{"compound": "intermetallic FeZn6", "space_group": "Fm-3m, #225", "method": "r²SCAN", "remark": "metallic, and in good metals electrons carry most of the heat", "bulk/shear modulus ratio": 2.22, "speed of longitudinal sound waves [km/s]": 4.56, "speed of sound (transverse waves) [km/s]": 2.42, "average sound speed v_avg [km/s]": 2.70, "Debye characteristic temperature [K]": 330, "κL,min [W/(m K)]": 0.88}
{"compound": "intermetallic TiNi8", "space_group": "I4/mmm, #139", "method": "r²SCAN", "remark": "metallic, and in good metals electrons carry most of the heat", "bulk/shear modulus ratio": 2.12, "speed of longitudinal sound waves [km/s]": 6.31, "speed of sound (transverse waves) [km/s]": 3.40, "average sound speed v_avg [km/s]": 3.79, "Debye characteristic temperature [K]": 509, "κL,min [W/(m K)]": 1.5}
{"compound": "intermetallic MnAu6In", "space_group": "C2/m, #12", "method": "r²SCAN", "remark": "metallic, and in good metals electrons carry most of the heat", "bulk/shear modulus ratio": 6.06, "speed of longitudinal sound waves [km/s]": 3.16, "speed of sound (transverse waves) [km/s]": 1.16, "average sound speed v_avg [km/s]": 1.32, "Debye characteristic temperature [K]": 151, "κL,min [W/(m K)]": 0.45}
{"compound": "intermetallic CaZn", "space_group": "Pnma, #62", "method": "r²SCAN", "remark": "metallic, and in good metals electrons carry most of the heat", "bulk/shear modulus ratio": 2.62, "speed of longitudinal sound waves [km/s]": 3.91, "speed of sound (transverse waves) [km/s]": 1.97, "average sound speed v_avg [km/s]": 2.21, "Debye characteristic temperature [K]": 221, "κL,min [W/(m K)]": 0.49}
{"compound": "Ta2CAs", "space_group": "P63/mmc, #194", "method": "r²SCAN", "remark": "metallic, and in good metals electrons carry most of the heat", "bulk/shear modulus ratio": 1.68, "speed of longitudinal sound waves [km/s]": 5.63, "speed of sound (transverse waves) [km/s]": 3.25, "average sound speed v_avg [km/s]": 3.60, "Debye characteristic temperature [K]": 443, "κL,min [W/(m K)]": 1.2}
{"compound": "cobalt vanadium oxide (Co3V2O8)", "space_group": "Cmc21, #36", "method": "r2SCAN+U", "bulk/shear modulus ratio": 2.19, "speed of longitudinal sound waves [km/s]": 6.71, "speed of sound (transverse waves) [km/s]": 3.57, "average sound speed v_avg [km/s]": 3.99, "Debye characteristic temperature [K]": 533, "κL,min [W/(m K)]": 1.6}
{"compound": "La2Pd4AgAl3", "space_group": "P-4m2", "method": "r²SCAN", "remark": "metallic, and in good metals electrons carry most of the heat", "bulk/shear modulus ratio": 5.44, "speed of longitudinal sound waves [km/s]": 4.13, "speed of sound (transverse waves) [km/s]": 1.59, "average sound speed v_avg [km/s]": 1.80, "Debye characteristic temperature [K]": 197, "κL,min [W/(m K)]": 0.55}
{"compound": "Zn4Ba2Ge3Si", "space_group": "P-4m2, #115", "method": "r²SCAN", "remark": "metallic, and in good metals electrons carry most of the heat", "bulk/shear modulus ratio": 1.58, "speed of longitudinal sound waves [km/s]": 4.33, "speed of sound (transverse waves) [km/s]": 2.53, "average sound speed v_avg [km/s]": 2.81, "Debye characteristic temperature [K]": 302, "κL,min [W/(m K)]": 0.68}
{"compound": "strontium nickel fluoride (Sr2Ni3F10)", "space_group": "C2/m, #12", "method": "r2SCAN+U", "bulk/shear modulus ratio": 2.74, "speed of longitudinal sound waves [km/s]": 5.10, "speed of sound (transverse waves) [km/s]": 2.53, "average sound speed v_avg [km/s]": 2.84, "Debye characteristic temperature [K]": 365, "κL,min [W/(m K)]": 1.1}
{"compound": "intermetallic TaAu5", "space_group": "P4/mmm, #123", "method": "r²SCAN", "remark": "metallic, and in good metals electrons carry most of the heat", "bulk/shear modulus ratio": 5.32, "speed of longitudinal sound waves [km/s]": 3.36, "speed of sound (transverse waves) [km/s]": 1.30, "average sound speed v_avg [km/s]": 1.48, "Debye characteristic temperature [K]": 169, "κL,min [W/(m K)]": 0.49}
{"compound": "lanthanum molybdenum oxide (La2Mo3O12)", "space_group": "C2/c, #15", "method": "r²SCAN", "bulk/shear modulus ratio": 2.04, "speed of longitudinal sound waves [km/s]": 4.49, "speed of sound (transverse waves) [km/s]": 2.44, "average sound speed v_avg [km/s]": 2.73, "Debye characteristic temperature [K]": 328, "κL,min [W/(m K)]": 0.85}
{"compound": "calcium tin selenide (CaSn2Se3)", "space_group": "P-3m1, #164", "method": "r2SCAN+rVV10", "bulk/shear modulus ratio": 1.73, "speed of longitudinal sound waves [km/s]": 4.28, "speed of sound (transverse waves) [km/s]": 2.45, "average sound speed v_avg [km/s]": 2.72, "Debye characteristic temperature [K]": 270, "κL,min [W/(m K)]": 0.57}
{"compound": "scandium telluride (Sc2Te)", "space_group": "Immm, #71", "method": "r²SCAN", "remark": "metallic, and in good metals electrons carry most of the heat", "bulk/shear modulus ratio": 2.17, "speed of longitudinal sound waves [km/s]": 4.70, "speed of sound (transverse waves) [km/s]": 2.51, "average sound speed v_avg [km/s]": 2.81, "Debye characteristic temperature [K]": 289, "κL,min [W/(m K)]": 0.65}
{"compound": "zinc titanium tungsten oxide (Zn2TiWO6)", "space_group": "R3, #146", "method": "r2SCAN+U", "bulk/shear modulus ratio": 7.25, "speed of longitudinal sound waves [km/s]": 5.98, "speed of sound (transverse waves) [km/s]": 2.04, "average sound speed v_avg [km/s]": 2.32, "Debye characteristic temperature [K]": 314, "κL,min [W/(m K)]": 1.2}
{"compound": "magnesium ruthenium oxide (MgRuO4)", "space_group": "P2/c, #13", "method": "r²SCAN", "bulk/shear modulus ratio": 2.18, "speed of longitudinal sound waves [km/s]": 6.94, "speed of sound (transverse waves) [km/s]": 3.70, "average sound speed v_avg [km/s]": 4.14, "Debye characteristic temperature [K]": 558, "κL,min [W/(m K)]": 1.6}
{"compound": "intermetallic La6Co2Ir", "space_group": "P-31m, #162", "method": "r2SCAN+rVV10", "remark": "metallic, and in good metals electrons carry most of the heat", "bulk/shear modulus ratio": 2.93, "speed of longitudinal sound waves [km/s]": 2.24, "speed of sound (transverse waves) [km/s]": 1.08, "average sound speed v_avg [km/s]": 1.22, "Debye characteristic temperature [K]": 115, "κL,min [W/(m K)]": 0.24}